Computed values

Cu2Ni3SbO8 (space group #166) by CHGNet 0.3.0 (machine-learned potential) -> G_Hill 18.20 GPa, VRH Young's modulus 51.62 GPa, C11 131.4 GPa, C12 88.06 GPa, C13 83.94 GPa, C33 173.1 GPa
Al2GaBNSb3 (space group #38) by PBEsol -> near-Fermi-level density of states (DOS, window half-width ≈ 0.2 eV) 0.213 states/eV per atom
Sr2ZrRuO6 (space group #87), +3.6% uniaxial strain along [100], other dimensions held by PBEsol -> magnetic moment 0.20 μB/atom
Ga3SeS2 (space group #12), -0.8% biaxial strain in the (010) plane by r2SCAN+rVV10 -> average electron effective mass 0.34 m₀